DFT results

La6Rh2IrPt (R3, No. 146) was studied in DFT (r2SCAN), where its bare Drude plasma energy equals 2.35 eV, its energy of the lowest-lying plasmon equals 10.62 eV, its αs (opaque sample) equals 47 %, its light transmittance τv of a 10 nm layer equals 31 %, its spectral extent of optical hyperbolicity equals 0.00 eV and its ⟨ε2^inter⟩ (800–2500 nm) equals 33.